Simulation summary

crystal; space group; functional; remark; result
tetragonal Na3SbS4; P-42_1c; r2SCAN+rVV10; the highest of several in any direction; zone-centre longitudinal optic mode frequency 404 cm-1
RbCu2VS4; Ama2; rVV10; -; ΔEf -0.86 eV per atom